{"compound": "GaAs", "system": "Ag replacing Ga, ground-state configuration in each charge state", "method": "r²SCAN", "elastic dipole P at charge -2, Fermi level at the valence band maximum, with Pij = P δij (positive for expansion of the host) [eV]": 3.2}
{"compound": "cubic TaC", "system": "Pt replacing Ta", "method": "RPBE", "remark": "not checked against measurements", "isotropic elastic dipole (positive for lattice expansion) [eV]": 2.6}